Se2Te4Ti3 in P-3m1; rVV10; computed bandgap energy: 0.00 eV
Pb3P2Se6 in P-3, -1% uniaxial strain along [1-100]; GLLB-SC; computed bandgap energy: 1.54 eV
ScHf3C2S2 in P3m1; DFT-r2SCAN; computed bandgap energy: 0.00 eV
InMn2Ta in P4/mmm; DFT-HSE06; computed bandgap energy: 0.00 eV
FeNiRh2Zr8 in P4212, -0.75% (001) biaxial strain; SG4; computed bandgap energy: 0.00 eV
O9P2Ti2 in P21/c, +1.6% axial strain in the [010] direction; DFT-HSE06; computed bandgap energy: 4.72 eV
CaFeLiO3 in C2; DFT-HSE06; computed bandgap energy: 3.52 eV
PtS8Sn2Zr in P3m1; DFT-HSE06; computed bandgap energy: 1.40 eV
Ge2Y in I41/amd, in the YSi2 lattice; DFT-PBEsol; computed bandgap energy: 0.00 eV [expt.: unstrained Ge2Y (Cc (tetragonal), I41/amd): band gap = 0 eV (a metal, no gap)]
Li2HgSnS2Te2 in C2, +3.6% shear strain between [010] and [001]; OFR2; computed bandgap energy: 1.21 eV
Al4Ga4SSe7 in P3m1, +3% (0001) biaxial strain; HSE06+D3; computed bandgap energy: 1.31 eV
Al4PbPt in P4/mmm; DFT-HSE06; computed bandgap energy: 0.00 eV
BaZnPbGa2 in Imm2; HSE12s; computed bandgap energy: 0.00 eV
B4N2PSb in Cm, -1% (100) biaxial strain; DFT (LDA); computed bandgap energy: 0.00 eV
Ce3FeSn in Pm-3m; PBEsol+SOC; computed bandgap energy: 0.00 eV
ferroelectric thiourea (CH4N2S), pressurized to 2 GPa; HSE06+D3; computed bandgap energy: 4.35 eV